B3 (zinc blende) Al0.75Sc0.25N substitutionally doped with 4.17 cation% Hf and 4.17 anion% C, zero pressure, one Al34Sc12Hf2C2N46 SQS / r2SCAN (remark: not checked against measurements) / total energy relative to the wurtzite structure: 116.8 meV per formula unit
layered hexagonal (held flat) Zn0.67Mg0.33O with Se on 2.08% of the anion sites, zero pressure, one Zn32Mg16O47Se SQS / r2SCAN (remark: not checked against measurements) / total energy relative to the wurtzite structure: 75.3 meV per formula unit